dielectric-dependent range-separated hybrid r2SCAN predicts that yttrium atom replacing sulfur in a free-standing 2H-MoS2 monolayer (remark: such values missed their lab check) has a (+/0) thermodynamic transition level above the valence band edge of 0.97 eV, a (+/0) thermodynamic transition level below the conduction band edge of 1.78 eV, a charge-state transition energy E(+1/0) on the absolute vacuum scale of -5.69 eV, a (0/-) thermodynamic transition level above the valence band edge of 2.03 eV, a (0/-) thermodynamic transition level below the conduction band edge of 0.72 eV and a charge-state transition energy E(0/-1) on the absolute vacuum scale of -4.63 eV.